According to HSE06 hybrid DFT, Ru4CoIr7 (space group C2) has a density of states within about 0.4 eV of the Fermi level of 0.709 states/eV per atom.
According to rVV10, a sheet of In2S3 (space group Pbam) (2 layers) has a hole mass (harmonic mean over directions) of 0.585 m_e.
At the HSE12s level, a (101) film of Nb2Pt (about 12 Å thick, with V for the outermost Nb) shows a calculated band gap of 0.0 eV.
According to HLE16, a (001) film of CuBiO3 (about 13 Å thick (on the ordered crystal's own axes), with Sb for the outermost Bi) has an electron affinity of 7.3 eV.
As measured, AgCl (Fm-3m) has an electron affinity of 3 eV. According to HSE12, the (11-20) surface plane of silver chloride (AgCl) (space group #160) (8.4 Å film) has an electron affinity of 4.3 eV.
At the r2SCAN meta-GGA level, ordered HfAs0.5P0.5(10-10) (space group #166) (6.4 Å film) shows a work function of 4.3 eV.
At the r2SCAN+D3(BJ) level, the (100) surface of B5As3Sb2 (space group C2) (11.7 Å film) shows a surface energy of 1.9 J/m².
According to r2SCAN meta-GGA, SrMgAlSn2 (space group #119) has a density of states within about 0.4 eV of the Fermi level of 0.321 states/eV per atom.
At the vdW-DF-C09 level, substitutional Cu on the Au site in PdAu (space group #12) (1 in 18) (remark: doubtful: it includes the strain energy of another functional's geometry) shows a substitution energy of 0.0 eV.
At the HSE06+D3(BJ) level, ordered Sb2S1.5Se0.5Te (space group #8) shows a calculated widest gap near the Fermi level of 0.502 eV and a calculated gap between filled and empty levels of 0.502 eV.
According to r2SCAN+D3(BJ)-ATM+SOC, substitutional Te on the P site in V5P3 (space group #193) (1 in 12) has a density of states within about 0.4 eV of the Fermi level of 0.852 states/eV per atom.
According to r2SCAN meta-GGA, Zr substituting for Ti in TiBiAl2O6 (space group R3) (1 in 4) has a lattice constant a of 5.221 Å, a lattice constant c of 13.22 Å, a mean distance from the doped site to its 6 nearest neighbours of 2.152 Å and a change in volume per atom of 0.779 %.
At the optB88-vdW level, MgLi2SiSe4 (space group #121) shows a volume of 24 Å³ per atom.
According to r2SCAN+D3(BJ)-ATM, Ti6CN2(001) (space group #136) (4.6 Å film) has a density of states within about 0.2 eV of the Fermi level of 1.057 states/eV per atom.
At the HSE06 hybrid DFT level, BaY2Ag3 (space group P4/mmm) shows a density of states within about 0.2 eV of the Fermi level of 0.583 states/eV per atom.
According to r2SCAN meta-GGA, substitutional Ge on the C site in Si5C (space group #115) (1 in 8) has a density of states within about 0.4 eV of the Fermi level of 0.034 states/eV per atom.
At the SevenNet-0 (machine-learned potential) level, NbCuTe2(010) (space group #11) (5.7 Å film) shows a surface energy of 0.4 J/m².
According to rMGGAC, substitutional Na on the Al site (site 1 of 2) in strontium dialuminate (SrAl4O7) (space group #15) (1 in 8) has a net spin moment of the cell of 2 μB and a largest spin moment on one atom of 0.688 μB.
According to r2SCAN+SOC, CsNa2F3 (space group #71) has a calculated smallest direct gap of 6.553 eV.
At the DFT-LDA level, CsReCl6 (space group #148) shows a net magnetic moment of 0.2 μB per atom.
At the DFT (PBEsol) level, CuSbF6 (space group P-31c) shows a density of states within about 0.4 eV of the Fermi level of 0.519 states/eV per atom.
At the r2SCAN+D3(BJ) level, Zr2Sn3S3Se7 (space group #8) shows a volume of 25 Å³ per atom.
According to DFT (PBEsol), RuCoNi2(10-10) (space group #166) (6.6 Å film) has a density of states within about 0.2 eV of the Fermi level of 1.579 states/eV per atom, a spin polarisation near the Fermi level of -39.02 % and a largest spin moment on one atom of 1.899 μB.
According to PBEsol+D3, ordered Sn0.3125Ge0.3125Si0.375 (space group #8) (remark: doubtful: it includes the strain energy of another functional's geometry) has a formation energy of 0.1 eV per atom.
According to HSE06 hybrid DFT, a neutral O vacancy in BaRhBiO6 (space group #149) (27-atom cell, from the pure elements) (remark: doubtful: it includes the strain energy of another functional's geometry) has a formation energy of 0.8 eV.
According to PBEsol+DMFT, substitutional Ni on the Co site (8-fold site) in FeCo3Al2 (space group #123) (1 in 12) has a largest lasting moment of a d shell in the paramagnet of 2.518 μB and a largest instantaneous moment of a d shell of 2.744 μB.
At the DD-r2SCANH level, α-PbBiVO5 shows a calculated widest gap near the Fermi level of 4.705 eV and a calculated gap between filled and empty levels of 4.705 eV.
At the r2SCAN+rVV10 level, a sheet of CdSn2S3 (space group #44) (2 layers) shows a calculated smallest direct gap of 1.478 eV.
At the DFT (PBEsol) level, Nb4RuRhAl6 (space group #164) shows a shear modulus (Hill average) of 98.93 GPa, a Young's modulus (Hill average) of 250.0 GPa, a highest zone-centre vibration of the computed cell of 521.7 cm⁻¹, an energy of mixing from Nb2RhAl3 and Nb2RuAl3 in the P63/mmc structure of -3.371 meV/atom, a Poisson's ratio (Hill average) of 0.264 and a longitudinal speed of sound in a polycrystal of 6.781 km/s.
At the HSE06 hybrid DFT level, Rb4IBr3F4 (space group #38) shows a mean distance from Br to its 2 nearest neighbours of 2.514 Å.
According to DFT (PBEsol), Co5NiAl6(100) (space group #10) (6.0 Å film) has a surface energy of 2.3 J/m².
At the r2SCAN meta-GGA level, the (001) surface of NbIr (space group P21/m) (14.6 Å film) shows a density of states within about 0.2 eV of the Fermi level of 0.691 states/eV per atom.